First-principles data

Calculations on the reaction Hf(acac)* + 3 Cl* → Hf vacancy + HfCl3(acac)(g) at a top Hf atom (originally bonded to 4 O and 3 Cl) on m-HfO2(-111) chlorinated to 9.2 Cl per nm² (1.31 nm² surface cell) with RPBE//r²SCAN+rVV10 (remark: not checked against measurements; includes the strain of a crowded layer; may include a rearrangement of the surface) yield a desorption energy (E_des) of the etch product of 0.07 eV.